Q: What does DFT (r2SCAN) give for the (21-31) surface of W2C (P-31m)?
A: The surface energy is 2.97 J/m2.

Task: estimate the DFT (r2SCAN) result for the (221) facet of L12 Mn3Sb (Pm-3m, No. 221).
Answer: surface energy 1.05 J/m2

Q: What does DFT (r2SCAN) give for the (110) facet of MgZn3O4 (Pm-3m, No. 221)?
A: The surface energy is 1.43 J/m2.

Q: What does DFT (r2SCAN) give for the (010) facet of Sr2La2O5 (Cmce, No. 64)?
A: The surface energy is 0.94 J/m2.

Task: estimate the DFT (r2SCAN) result for the (01-12) facet of ferroelectric lithium metaniobate.
Answer: surface energy 0.89 J/m2

Q: What does DFT (r2SCAN) give for the (10-10) surface of V8Co (R-3)?
A: The surface energy is 2.63 J/m2.

Task: estimate the DFT (r2SCAN) result for the (101) facet of Sc6Te2Se (C2/m, No. 12).
Answer: surface energy 0.91 J/m2

Q: What does DFT (r2SCAN) give for the (211) facet of Co8Zn (I4/mmm, No. 139)?
A: The surface energy is 2.45 J/m2.